At the r2SCAN on HSE06 geometries level, the Mg_B–Si_B complex in cubic boron nitride (charge +1, spin 1/2, about Cs symmetry, nucleus: B with 4 N at 1.54 to 1.56 Å, 1.54 Å from the atom with the most spin) shows a quadrupole coupling eQVzz/h of ¹¹B of 0.34 MHz and a net spin on the atom (in its Voronoi cell) of -0.005 electrons.